Calculated properties

Compound, Method, Stark shift of the gap [meV], Capacitance-equivalent thickness [nm]
Br|Ge1Si4|H at −0.8% strain with 12×10¹² electrons per cm², "LDA (charged gate)", 148, 1.51